{"compound": "CdMg3Te4", "space_group": "P-43m, cubic", "system": "P interstitial (P_{i}), atomically ordered alloy", "method": "DD-RSH-CAM", "remark": "the guest may have taken a host atom's site", "minimum P–Te interatomic distance in charge state +3 [angstrom]": 2.53}
{"compound": "Bi3SbTe6", "space_group": "R-3m, rhombohedral", "system": "P interstitial (P_{i}), atomically ordered alloy", "method": "r2SCAN+rVV10", "minimum P–Te interatomic distance in charge state +3 [angstrom]": 2.53, "minimum P–Te interatomic distance in charge state +1 [angstrom]": 2.42, "minimum P–Te interatomic distance in charge state -1 [angstrom]": 2.43}